DFT results

Compound & System & Functional & Remark & Result \\
\hline
amorphous In-Ga oxide (In:Ga = 3:1) & In atom (bonded to 6 O; 3.58 Å from the defect) at interstitial H (charge -1; as a hydroxyl; nearest metals In at 2.6 Å, Ga at 2.8 Å, Ga at 2.8 Å, In at 2.9 Å and Ga at 3.0 Å) & LAK on r2SCAN geometries & such values missed their lab check, which had only other elements; a learned potential made the glass; it may ionize in a larger cell; metals trap two of the electrons, and in HSE06 such forms are almost never as stable as charge +1 & ¹¹⁵In NMR quadrupolar coupling parameter C_Q -270 MHz \\
low-density a-InGaZnO4 (ρ = 4.75 g/cm³) & In atom (bonded to 5 O and 1 H; to 6 O without the defect; 2.13 Å from the defect) at an O vacancy holding two H (charge 0; as two H on metals; the missing O was bonded to 2 In, 1 Ga and 1 Zn; nearest metals In at 2.0 Å, Ga at 2.3 Å, In at 2.5 Å, Zn at 2.5 Å and Zn at 3.4 Å) & HSE06 on r2SCAN geometries & such values missed their lab check, which had only other elements; a learned potential made the glass & ¹¹⁵In NMR quadrupolar coupling parameter C_Q 228 MHz \\
non-crystalline In2O3 & In atom (bonded to 5 O; 3.95 Å from the defect) at an O vacancy holding two H (charge +2; as one H on metal and a hydroxyl; the missing O was bonded to 4 In; nearest metals In at 1.9 Å, In at 2.2 Å, In at 2.3 Å, In at 2.5 Å and In at 3.7 Å) & LAK on r2SCAN geometries & such values missed their lab check, which had only other elements; a learned potential made the glass; the sign means little, as η is near 1 & ¹¹⁵In NMR quadrupolar coupling parameter C_Q 117 MHz \\
amorphous In-Ga-Zn oxide (In:Ga:Zn = 4:1:1) & In atom (bonded to 6 O at 2.05 to 2.38 Å), defect-free, quenched sample 4 & r2SCAN with semicore states & such values missed their lab check, which had only other elements; a learned potential made the glass; the sign means little, as η is near 1 & ¹¹⁵In NMR quadrupolar coupling parameter C_Q -167 MHz \\
amorphous In-Ga-Zn oxide (In:Ga:Zn = 2:2:1) & In atom (bonded to 6 O at 2.03 to 2.42 Å), defect-free, quenched sample 8 & r2SCAN meta-GGA & such values missed their lab check, which had only other elements; a learned potential made the glass & ¹¹⁵In NMR quadrupolar coupling parameter C_Q -319 MHz; quadrupole asymmetry parameter η 0.64 \\
amorphous phase of In-Ga-Zn-O with 10:1:1 cation stoichiometry & In atom (bonded to 6 O; 3.54 Å from the defect) at an O vacancy (charge +2; the missing O was bonded to 4 In; nearest metals In at 2.3 Å, In at 2.4 Å, In at 2.4 Å, In at 2.8 Å and In at 3.4 Å) & r2SCAN meta-GGA & such values missed their lab check, which had only other elements; a learned potential made the glass; the sign means little, as η is near 1 & ¹¹⁵In NMR quadrupolar coupling parameter C_Q -115 MHz; quadrupole asymmetry parameter η 0.96 \\
amorphous In-Ga oxide (In:Ga = 1:2) & In atom (bonded to 6 O; 2.55 Å from the defect) at interstitial H (charge +1; as a hydroxyl; nearest metals Ga at 2.3 Å, In at 2.5 Å, Ga at 2.7 Å, Ga at 2.8 Å and In at 3.1 Å) & LAK on r2SCAN geometries & such values missed their lab check, which had only other elements; a learned potential made the glass & ¹¹⁵In NMR quadrupolar coupling parameter C_Q 159 MHz \\
non-crystalline In-Zn oxide of metal composition In:Zn = 2:1 & In atom (bonded to 5 O at 2.04 to 2.24 Å) (the lower in coupling of 2 such), defect-free, quenched sample 2 & r2SCAN meta-GGA & such values missed their lab check, which had only other elements; a learned potential made the glass & ¹¹⁵In NMR quadrupolar coupling parameter C_Q 113 MHz; quadrupole asymmetry parameter η 0.42 \\